First-principles data

aqueous cleavage of the Si-O bond of Si(OH)3-OH by water (helped by NH4⁺), 3 additional explicit water molecules, 1 M etchant, associative mechanism / r2SCAN-D4/SMD//B3LYP-D4 (remark: this method missed its lab check) / Gibbs free energy of the reactant complex relative to the separated reactants at 25 °C 12.4 kJ/mol / Gibbs free energy of the intermediate (adduct) relative to the separated reactants at 25 °C 75.7 kJ/mol / ΔGPC relative to isolated reactants (T = 25 °C) 13.8 kJ/mol
stibnite Sb2S3, Cr at the Sb position (Cr_{Sb}), at the 4c position, 5 × S at ⟨d⟩ = 2.70 Å / DFT-HSE06 / nearest-neighbour Cr–S distance, charge state 0 2.27 Å / off-centre displacement of the Cr atom at charge 0 0.40 Å / nearest-neighbour Cr–S distance, charge state -1 2.49 Å / off-centre displacement of the Cr atom at charge -1 0.29 Å / nearest-neighbour Cr–S distance, charge state -2 2.36 Å / off-centre displacement of the Cr atom at charge -2 0.35 Å
the gas-phase reaction Mo(MeCp)(CO)2(NO) + SiH(OSiH3)3 → MoH(CO)2(NO) + Si(OSiH3)3(cyclo[C(CH3)CHCHCHCH]), second reactant: a molecular model of a hydride; surface modeled: silica / PBE0-D3(BJ)//ωB97X-D3(BJ) (remark: not checked against measurements; the saddle lies below the separated products) / enthalpy of activation at 298 K (singlet pathway, from separated reactants) 208.8 kJ/mol
α-cristobalite SiO2(101) with 4.9 single silanols per nm², reaction O-H* + Si(OEt)4 + MeNH2 → O-Si(OEt)3* + EtOH + MeNH2 (first ligand exchange), 1.63 nm² cell / HSE06-D3(BJ)//r2SCAN+rVV10 with a ωB97M-V cluster correction (remark: r2SCAN+rVV10 missed its lab check on barriers) / intrinsic activation energy (adsorbed state to transition state) 0.75 eV / energy of the transition state with respect to the infinitely separated reactants -1.39 eV / ΔE‡_rev (adsorbed products → TS) 1.06 eV / overall kinetic barrier (largest E_later − E_earlier over all pairs of states, counting desorption) 1.57 eV
TaSi2 (P6_222, hexagonal), freestanding [10-10]-oriented nanowire, 0.58 nm in diameter,, 15-atom Ta5Si10 repeat unit / PBEsol on rescaled r2SCAN geometries (remark: not checked against measurements; partly reconstructed from the ideal cut) / excess energy with respect to bulk at 0 K 1.437 eV/atom / (E − E_bulk)/A at 0 K (A the nominal surface area) 2.31 J m⁻²
Mg3CdTe4 (P-43m, cubic), Sc at the Cd position (Sc_{Cd}), ordered alloy / r2SCAN+rVV10 with HSE06 band edges (remark: a further charge may be stable; this method missed its lab check) / most positive stable charge state 1 e / lowest stable charge state q 0.00 e
monoclinic ZrO2 (P21/c), Au on Zr's site, net spin 1 μB at charge -2 and 0 μB at charge -3, in a metastable form at charge -2 / DFT-HSE06 (remark: it has rearranged away from the named sites; the host also self-traps holes; such energies were too low in their lab check) / vertical emission energy for radiative capture of a hole by the defect in charge state -3 1.31 eV / vertical photoionization energy for hole emission from charge state -2 4.64 eV
a shorted capacitor of polar (Pca21) Hf0.5Zr0.5O2 (111) between Ir(111) electrodes, 10 cation planes thick, ordered alloy, fcc Ir strained to fit the film, abrupt single-domain model, polarization counted from cubic fluorite / TASK on r2SCAN+rVV10 geometries (remark: the same calculation in HSE06 missed its lab check) / φBn at the interface where P points from the electrode into the film 2.58 eV / electron Schottky barrier height with polarization pointing toward the interface 2.73 eV / hole barrier Φh at the interface with negative bound polarization charge 2.73 eV / hole Schottky barrier height with polarization pointing toward the interface 2.58 eV
ZnSe, Ga at the Zn position (Ga_{Zn}), defect charge +1, concentration 1e20 cm⁻³, carrier-phonon scattering not included / r2SCAN + T-matrix and Boltzmann transport (remark: this method missed its lab check on dopants that give free carriers) / mean inverse phonon lifetime at 0.5 THz from the defect mass difference alone 8.1e-05 ns⁻¹ / mean inverse phonon lifetime at 1 THz from the defect mass difference alone 0.0019 ns⁻¹ / mean inverse phonon lifetime at 1.5 THz from the defect mass difference alone 0.021 ns⁻¹ / mean inverse phonon lifetime at 2 THz from the defect mass difference alone 0.17 ns⁻¹ / mean inverse phonon lifetime at 3 THz from the defect mass difference alone 0.25 ns⁻¹
one additional Cl atom incorporated in an amorphous Ru72B28 matrix, in one cell, at the highest saddle of the easiest endless path, with nearby atoms Ru 2.16, Ru 2.16, Ru 2.19, Ru 2.67 Å away / DFT-r2SCAN (remark: a learned potential made the glass) / Cl net atomic charge (Bader partitioning) -0.51 e / partial atomic volume Ω_Cl (rough estimate) 19.5 Å³ / displacement of the most displaced host atom (B) 1.73 Å
Cu2Al3 (P-3m1, trigonal), O at a vacancy of Cu near Cu on Al's site, in place of one Al atom on the 2d site / r2SCAN + defect scattering theory (remark: not checked against measurements) / isotropic average of the dilute-limit defect resistivity per at.% 32.5 μΩ cm per at.% / dilute-limit defect resistivity per at.% for current along a 30.1 μΩ cm per at.% / specific residual resistivity along the c axis (dilute limit) 37.2 μΩ cm per at.%
gaseous Ge(allyl)Me3, name: (allyl)trimethylgermane / CCSD(T)//ωB97X-D3(BJ) (remark: not checked against measurements) / vertical ionization potential 8.91 eV / AIE 8.13 eV
gas-phase protolysis PtH2(CH3)Cp + H2 → PtH3Cp + CH4 / ωB97M-V//ωB97X-D3(BJ) (remark: this method missed its lab check on transition metals' reaction enthalpies) / ΔH_rxn at 298 K -86.5 kJ/mol / reaction Gibbs energy ΔrG at 100 °C and 1 bar -99.2 kJ/mol / reaction Gibbs energy ΔrG at 200 °C and 1 bar -102.2 kJ/mol / reaction Gibbs energy ΔrG at 300 °C and 1 bar -104.8 kJ/mol / reaction Gibbs energy ΔrG at 400 °C and 1 bar -107.1 kJ/mol
amorphous In-Zn-O with In:Zn = 5:1, O atom (bonded to 3 In and 2 Zn; 3.33 Å from the defect) at an O vacancy (charge +2; the missing O was bonded to 4 In; nearest metals In at 2.4 Å, In at 2.4 Å, In at 2.5 Å, In at 2.6 Å and Zn at 3.7 Å) / HSE06 on r2SCAN geometries (remark: such values missed their lab check; a learned potential made the glass) / C_Q(¹⁷O) 2.86 MHz
OsAl (Pm-3m), In migration by the vacancy mechanism, on Os's site, paired with a vacancy of Os / DFT-r2SCAN (remark: not checked against measurements) / binding energy of the solute–vacancy pair (positive values mean binding) 0.27 eV
Ir(111) (clean), band of the skeletal bend at CH bonded to two C and Pt (mixed with the skeletal bend at Pt bonded to eight C; bend of CH bonded to two C and Pt; one mode per cell) at the reacting site after the step Pt(MeCp)Me3 → C9H15Pt* + H* (Pt(MeCp)Me3 dissociates at a C-H bond of the ring's methyl), A_cell = 1.0 nm² / DFT-PBEsol (remark: not checked against measurements; the product may have lower forms) / surface-normal component of the infrared intensity per cell 0.0 km/mol